DFT results

At the r²SCAN level, CuPt2O3 (Cccm) shows a largest atomic moment of 0.58 μB, a magnetisation of 0.00 T and a lead of parallel spins over the best other order of -33 meV per magnetic atom.
According to r²SCAN, the (010) facet of Zr3Re2OsSi2B (Amm2) has a surface energy of 2.76 J/m².
According to an optimally tuned hybrid (PBE-based), LiCu3ZnSi2S7 (Cc) has a tuned share of exact exchange at short range of 26.9 % and a spread of the Wannier function that it's tuned on of 0.65 Å².
According to r2SCAN+rVV10, the (001) facet of CuCrO4 (P2_1/m) has a semilocal ionisation energy of 8.23 eV and a semilocal electron affinity of 7.43 eV.